Computed values

compound	space group	case	functional	result
Ca2V2O7(O2)	C2/c, No. 15	(11-1)-oriented surface, top layer Ca, then 2 O	r2SCAN	Δz of surface Ca (positive away from the slab center) -0.33 Å
(10-1) Ba8RhPtAu2 surface	P2/m, No. 10	top layer 2 Ba, then 2 Ba and RhPtAu2	r2SCAN	Δz of surface Ba (positive away from the slab center) -0.11 Å
(100) CrGeSbO6 surface	P42nm, No. 102	top layer 3 O, then CrGeSb	r²SCAN+U	Δz of surface O (positive away from the slab center) 0.09 Å
β-As2Te3	R-3m	(01-111) surface, ending in Te over As	r²SCAN+rVV10	Δz of surface Te (positive away from the slab center) -0.01 Å
(101) Ti2Cu3 surface	P4/nmm, No. 129	top layer a half-occupied layer of Cu, then TiCu	r2SCAN	Δz of surface Cu (positive away from the slab center) -0.13 Å
Ni3Mo2O8(SeO3)	P-1, No. 2	(010)-oriented surface, top layer a half-occupied layer of O, then Se	r²SCAN+U	Δz of surface O (positive away from the slab center) 0.03 Å
rock-salt VN	Fm-3m	(311) surface, ending in half a plane of V over N	r2SCAN	Δz of surface V (positive away from the slab center) -0.33 Å
(100) InAlCl4 surface	Pnma, No. 62	top layer Cl, then AlCl2 and In	r²SCAN+rVV10	Δz of surface Cl (positive away from the slab center) -0.56 Å
CaBi2RhO6	P21/c	(010) surface, ending in half a plane of O over O, BiO, CaRh, BiO, O and 2 O	r2SCAN	Δz of surface O (positive away from the slab center) -0.23 Å
NaDySe2	R-3m	(0001) surface, ending in half a plane of Na over Se	r²SCAN+rVV10	Δz of surface Na (positive away from the slab center) -0.43 Å
(100) Li2AgSn surface	F-43m, No. 216	top layer a half-occupied layer of LiAg, then LiSn	r2SCAN	Δz of surface Li (positive away from the slab center) 0.03 Å; Δz of surface Ag (positive away from the slab center) -0.44 Å
(100) bcc elemental sodium surface	-	top layer Na, then Na	r2SCAN	Δz of surface Na (positive away from the slab center) 0.00 Å
(11-20) InGaAsP surface	R3m, No. 160	top layer InGaAsP, then InGaAsP	r²SCAN+rVV10	Δz of surface In (positive away from the slab center) -0.28 Å; Δz of surface Ga (positive away from the slab center) -0.60 Å; Δz of surface As (positive away from the slab center) 0.50 Å; Δz of surface P (positive away from the slab center) -0.09 Å
(11-2) La6Ir2TeSe3 surface	C2/m, No. 12	top layer La6Ir2TeSe3, then La6Ir2TeSe3	r²SCAN+rVV10	Δz of surface Ir (positive away from the slab center) -0.13 Å; Δz of surface Te (positive away from the slab center) 0.36 Å
(103) CaNi2Si2 surface	I4/mmm, No. 139	top layer Ni, then Si	r2SCAN	Δz of surface Ni (positive away from the slab center) -0.31 Å
(100) Zr3Ga2 surface	P4/mbm, No. 127	top layer a half-occupied layer of Zr, then Ga	r2SCAN	Δz of surface Zr (positive away from the slab center) -0.22 Å
(010) SrAuAl2 surface	Cmcm, No. 63	top layer Sr, then 2 Al	r2SCAN	Δz of surface Sr (positive away from the slab center) -0.10 Å
Ni3In2S2	R-3m	(0001) surface, ending in half a plane of In over S	r2SCAN	Δz of surface In (positive away from the slab center) 0.18 Å
(100) Sr2Ru2Ge2N surface	C2/m, No. 12	top layer a half-occupied layer of N, then Sr	r2SCAN	Δz of surface N (positive away from the slab center) -0.52 Å
(11-20) Na3Ca3InP4 surface	P63mc, No. 186	top layer Na (out of NaCa), then P, Ca (out of NaCa) and NaCaInP2	r2SCAN	Δz of surface Na (positive away from the slab center) -0.17 Å
BaZnSbF	P4/nmm	(100) surface, ending in BaZnSbF over BaZnSbF	r2SCAN	Δz of surface Ba (positive away from the slab center) -0.15 Å; Δz of surface Zn (positive away from the slab center) -0.40 Å; Δz of surface Sb (positive away from the slab center) 0.22 Å; Δz of surface F (positive away from the slab center) -0.04 Å
(111) copper(II) aluminate spinel surface	-	top layer a half-occupied layer of Al, then Cu	r2SCAN	Δz of surface Al (positive away from the slab center) -0.10 Å
Ba3NiTa2O9	P-3m1	(0001) surface, ending in half a plane of Ni over Ba	r²SCAN+U	Δz of surface Ni (positive away from the slab center) -0.58 Å
(100) Mg3CdTe4 surface	P-43m, No. 215	top layer a half-occupied layer of Mg, then 2 Te	r²SCAN+rVV10	Δz of surface Mg (positive away from the slab center) -2.54 Å
(010) BaSrZnAs2 surface	Cmc21, No. 36	top layer Ba, then As	r²SCAN+rVV10	Δz of surface Ba (positive away from the slab center) -0.22 Å
(0001) NiAs-type manganese monoantimonide surface	P63/mmc, No. 194	top layer a half-occupied layer of Mn, then Sb	r2SCAN	Δz of surface Mn (positive away from the slab center) -0.18 Å
(0001) TiCrC2 surface	P63/mmc, No. 194	top layer a half-occupied layer of Ti, then C	r2SCAN	Δz of surface Ti (positive away from the slab center) -0.27 Å
ilmenite-type ZnGeO3	R-3	(10-14) surface, ending in O over 2 O	r2SCAN	Δz of surface O (positive away from the slab center) -0.04 Å
(111) BaCaCrF7 surface	P2/c, No. 13	top layer F (out of 3 F), then 4 F, 2 F (out of 3 F) and CrF	r²SCAN+U	Δz of surface F (positive away from the slab center) -0.12 Å
(101) copper iron disulfide surface	I-42d, No. 122	top layer a half-occupied layer of S, then Fe, S and Cu	r2SCAN	Δz of surface S (positive away from the slab center) 0.15 Å
(11-20) LaAgO2 surface	P63/mmc, No. 194	top layer LaAgO2, then LaAgO2	r2SCAN	Δz of surface Ag (positive away from the slab center) -0.30 Å; Δz of surface La (positive away from the slab center) -0.15 Å; Δz of surface O (positive away from the slab center) -0.21 Å
(102) SrMgSbF surface	P4/nmm, No. 129	top layer MgF, then Sb	r2SCAN	Δz of surface Mg (positive away from the slab center) 0.01 Å; Δz of surface F (positive away from the slab center) -0.20 Å